DFT results

AuInGeSe$_3$ in Cmcm by DFT-r2SCAN (remark: has imaginary modes) -> most imaginary phonon frequency -52 cm-1, highest phonon frequency 230 cm-1, highest longitudinal phonon frequency at gamma 230 cm-1
CsPb(CO3)F in P-6m2 by DFT-r2SCAN (remark: has imaginary modes) -> most imaginary phonon frequency -98 cm-1, highest phonon frequency 1480 cm-1, highest longitudinal phonon frequency at gamma 1480 cm-1
ScIr3B2 in P6/mmm by DFT-r2SCAN (remark: has imaginary modes) -> most imaginary phonon frequency -40 cm-1, highest phonon frequency 822 cm-1
CsAgAlF$_6$ in Pnma by DFT-r2SCAN (remark: has imaginary modes) -> most imaginary phonon frequency -43 cm-1, highest phonon frequency 667 cm-1, highest longitudinal phonon frequency at gamma 667 cm-1
PdPtF$_5$ in C2/c by DFT-r2SCAN (remark: has imaginary modes) -> most imaginary phonon frequency -255 cm-1
SrYGa3O7 in Cmm2 by DFT-r2SCAN (remark: has imaginary modes) -> most imaginary phonon frequency -69 cm-1, highest phonon frequency 831 cm-1, highest longitudinal phonon frequency at gamma 831 cm-1
Sc$_3$RuC$_4$ in Immm by DFT-r2SCAN (remark: has imaginary modes) -> most imaginary phonon frequency -137 cm-1, highest phonon frequency 1145 cm-1
Ti$_2$V(PO$_4$)$_3$ in R$\bar{3}$c by r2SCAN+U (remark: has imaginary modes) -> most imaginary phonon frequency -309 cm-1
natrite (Na$_2$CO$_3$) by DFT-r2SCAN (remark: has imaginary modes) -> most imaginary phonon frequency -72 cm-1, highest phonon frequency 1569 cm-1, highest longitudinal phonon frequency at gamma 1569 cm-1
Sr$_3$CrO$_5$ in I4/mcm by r2SCAN+U (remark: has imaginary modes) -> most imaginary phonon frequency -120 cm-1, highest phonon frequency 816 cm-1, highest longitudinal phonon frequency at gamma 811 cm-1
Ba$_4$CuNb$_3$O$_{12}$ in Im$\bar{3}$m by DFT-r2SCAN (remark: has imaginary modes) -> most imaginary phonon frequency -199 cm-1
Ag$_2$HgSiSe$_4$ in I$\bar{4}$2m by r2SCAN+rVV10 (remark: has imaginary modes) -> most imaginary phonon frequency -13 cm-1, highest phonon frequency 425 cm-1, highest longitudinal phonon frequency at gamma 419 cm-1
SrLa4ON4 in I4/m by DFT-r2SCAN (remark: has imaginary modes) -> most imaginary phonon frequency -65 cm-1, highest phonon frequency 486 cm-1, highest longitudinal phonon frequency at gamma 477 cm-1
Bi$_2$Pd$_2$O$_7$ in Fd$\bar{3}$m by DFT-r2SCAN (remark: has imaginary modes) -> most imaginary phonon frequency -47 cm-1, highest phonon frequency 625 cm-1
Y3IrO7 in P21/m by DFT-r2SCAN (remark: has imaginary modes) -> most imaginary phonon frequency -89 cm-1, highest phonon frequency 774 cm-1
CaFeSbO$_5$ in C2/c by r2SCAN+U (remark: has imaginary modes) -> most imaginary phonon frequency -38 cm-1, highest phonon frequency 820 cm-1